Calculated properties

r²SCAN+D3(BJ)-ATM run on orthorhombic CuO2Sr in Cmcm, No. 63, (100) surface, film thickness 7.2 Å finished: specific surface energy = 1.16 J/m2
MS2 run on orthorhombic BeCl3Rb in Cmc21, No. 36, (010) surface, film thickness 6.9 Å (remark: doubtful: it includes the strain energy of another functional's geometry) finished: specific surface energy = 0.10 J/m2
r²SCAN+rVV10 run on hexagonal CuGe2La2Ni in P-6m2, No. 187, (11-20) surface, film thickness 6.2 Å finished: specific surface energy = 1.54 J/m2
HSE run on PtNi2Ag3O6 in C2/m, (010) surface, 4.5 Å film (remark: doubtful: it includes the strain energy of another functional's geometry) finished: specific surface energy = 0.79 J/m2
PET-OMAD-S (machine-learned potential) run on monoclinic CuIr in C2/m, No. 12, (100) surface, film thickness 10.7 Å finished: specific surface energy = 1.92 J/m2
DFT-LDA run on rhombohedral CoMo2NiSi2 in R3m, No. 160, (11-20) surface, film thickness 3.9 Å (remark: doubtful: it includes the strain energy of another functional's geometry) finished: specific surface energy = 2.35 J/m2
PET-OMat-S (machine-learned potential) run on trigonal Cd2Mg2S3Te in P3m1, No. 156, (11-20) surface, film thickness 8.4 Å finished: specific surface energy = 0.27 J/m2
GGA-PBEsol run on trigonal Cd2Pb4Se5Te in P-3m1, No. 164, (10-10) surface, film thickness 7.4 Å finished: specific surface energy = 0.45 J/m2